1. monoclinic HfO2(-111) hydroxylated to 2.3 OH/nm² at terminal sites and 2.3 OH/nm² at bridging sites, reaction O-H* + MoO2Cl2 → O-MoO2Cl* + HCl, 1.31 nm² cell, gas at 10 Pa: transition-state theory on HSE06-D3(BJ)//r2SCAN+rVV10 (remark: r2SCAN+rVV10 missed its lab check on sticking probabilities; a lower path may exist; with estimated vibrations) Ea(from adsorbed state, 250 °C) in the Arrhenius rate law 0.52 eV, log10 of the surface reaction rate constant relative to the adsorbed state, k in s⁻¹, T = 250 °C 9.2, base-10 logarithm of the reverse rate coefficient in s⁻¹ at 250 °C 8.8, log10 of the reactive uptake coefficient at 250 °C 0.0
2. a-InZnO (In:Zn = 1:2), O atom (bonded to 4 In; 2.70 Å from the defect) at an O vacancy (charge 0; the missing O was bonded to 1 In and 3 Zn; nearest metals In at 1.3 Å, Zn at 1.7 Å, Zn at 2.4 Å, Zn at 2.6 Å and Zn at 3.5 Å): r2SCAN (remark: such values missed their lab check; a learned potential made the glass) ¹⁷O quadrupole coupling C_Q (eQV_zz/h) -2.27 MHz, quadrupole asymmetry parameter η 0.60